DFT results

With DFT-PBE, we obtain for Zr6TiGeO16 (C2) a computed Eg (direct) of 3.594 eV. With DFT-r2SCAN, we obtain for SrSO3 (P2_1/m) a computed Eg (direct) of 4.941 eV. With PBE0, we obtain for K2Te3 (Pnma) (+2.4% shear strain between [010] and [001]) a computed Eg (direct) of 2.274 eV. With DFT-r2SCAN, we obtain for CsScPBr (R3m) a computed Eg (direct) of 2.122 eV.